[HSE06] cesium lithium molybdate (space group No. 173): mass density = 3.606 g/cc, average distance from each atom to its closest neighbor = 1.976 Å, a-axis lattice constant = 5.733 Å, unit-cell parameter c = 9.701 Å, average distance d_avg from Cs to the 3 nearest atoms = 3.099 Å
[r²SCAN] NbVO5 (space group P-1): mass density = 4.787 g/cc, average distance from each atom to its closest neighbor = 1.770 Å, a-axis lattice constant = 4.767 Å, b = 5.443 Å, unit-cell parameter c = 6.563 Å, average distance d_avg from Nb to the 6 nearest atoms = 2.016 Å
[r²SCAN] SrCa3Pt2Cu2Al8 (space group No. 8): mass density = 4.838 g/cc, average distance from each atom to its closest neighbor = 2.624 Å, a-axis lattice constant = 8.336 Å, b = 14.41 Å, unit-cell parameter c = 5.768 Å, conventional-cell β = 111.2 °
[rev-vdW-DF2] InGa5S8 (space group P2/m): mass density = 4.419 g/cc, average distance from each atom to its closest neighbor = 2.451 Å, a-axis lattice constant = 6.308 Å, b = 3.614 Å, unit-cell parameter c = 12.07 Å, conventional-cell β = 100.6 °
[GGA-PBEsol] Li12As2BiP (space group No. 44): mass density = 2.972 g/cc, average distance from each atom to its closest neighbor = 2.542 Å, a-axis lattice constant = 4.406 Å, b = 15.70 Å, unit-cell parameter c = 7.642 Å, average distance d_avg from Bi to the 11 nearest atoms = 2.815 Å
[r²SCAN] Sr6Ca6SnSi5 (space group P-6): mass density = 3.031 g/cc, average distance from each atom to its closest neighbor = 3.192 Å, a-axis lattice constant = 8.149 Å, unit-cell parameter c = 9.768 Å, average distance d_avg from Sn to the 9 nearest atoms = 3.394 Å, average distance d_avg from Si to the 9 nearest atoms = 3.297 Å
[HSE06] MgHgZn2Te2Se2 (space group No. 1): mass density = 5.625 g/cc, average distance from each atom to its closest neighbor = 2.568 Å, a-axis lattice constant = 6.120 Å, b = 6.128 Å, unit-cell parameter c = 7.408 Å, average distance d_avg from Te to the 4 nearest atoms = 2.728 Å
[GGA-PBEsol] RuAg6Ir2 (space group No. 71): mass density = 13.35 g/cc, average distance from each atom to its closest neighbor = 2.619 Å, a-axis lattice constant = 4.183 Å, b = 7.919 Å, unit-cell parameter c = 8.507 Å, average distance d_avg from Ir to the 12 nearest atoms = 2.813 Å
[r²SCAN] MgWSe4 (space group No. 13): mass density = 6.126 g/cc, average distance from each atom to its closest neighbor = 2.459 Å, a-axis lattice constant = 5.924 Å, b = 7.593 Å, unit-cell parameter c = 6.317 Å, conventional-cell β = 90.62 °
[r²SCAN] Al8N2P4SbAs (space group Amm2): mass density = 3.167 g/cc, average distance from each atom to its closest neighbor = 2.165 Å, a-axis lattice constant = 7.645 Å, b = 7.465 Å, unit-cell parameter c = 10.37 Å, average distance d_avg from As to the 4 nearest atoms = 2.456 Å
[GGA-PBEsol] Ba3CaSr2Fe2O12 (space group No. 81): mass density = 5.437 g/cc, average distance from each atom to its closest neighbor = 2.052 Å, a-axis lattice constant = 5.817 Å, unit-cell parameter c = 8.401 Å, average distance d_avg from Ba to the 12 nearest atoms = 2.974 Å, average distance d_avg from Ca to the 12 nearest atoms = 2.899 Å
[GGA-PBEsol] In9GaPb2 (space group No. 47): mass density = 8.122 g/cc, average distance from each atom to its closest neighbor = 3.178 Å, a-axis lattice constant = 4.799 Å, b = 5.063 Å, unit-cell parameter c = 12.77 Å, average distance d_avg from Pb to the 12 nearest atoms = 3.374 Å